DFT results

Calculations on Ni1 P1 in Cmc2<sub>1</sub> with DFT-r2SCAN yield a resistivity at 300 K with current parallel to a of 78 μΩ·cm, an electrical resistivity along the b axis at 300 K of 69 μΩ·cm and a c-axis resistivity at 300 K of 28 μΩ·cm.
With DFT-r2SCAN, we obtain for Cd1 Dy1 Ga1 in P-62m a resistivity at 300 K with current parallel to a of 80 μΩ·cm and a c-axis resistivity at 300 K of 24 μΩ·cm.